Computed values

rev-vdW-DF2 gives bilayer GaSe-structure In₂SeTe in AbbA BaaB stacking with Se faces meeting at the interface (Te-In-In-Se below, Se-In-In-Te above) (sites lettered from the bottom, anions in capitals) (remark: not checked against measurements) an interlayer shear phonon frequency with the layers treated as rigid of 11.6 cm^-1 and an interlayer breathing mode of rigid layers of 22.3 cm^-1.